Computed values

[ωB97X-D3(BJ)] gas-phase protolysis Cu(hfac)(vtms) + N2H4 → Cu(NH2NH)(vtms) + Hhfac, Hhfac: hexafluoroacetylacetone (enol), hfac: hexafluoroacetylacetonate, vtms: vinyltrimethylsilane, SiC5H12: bond length r(Cu–O) (reactant 1, reacting bond) = 1.97 Å, Mayer bond order of the reacting Cu-O bond in the first reactant = 0.84, Hirshfeld charge of Cu in the first reactant = 0.46 e, R_H–N (reacting bond in reactant 2) = 1.02 Å, Mayer bond order of the reacting H-N bond in the second reactant = 0.99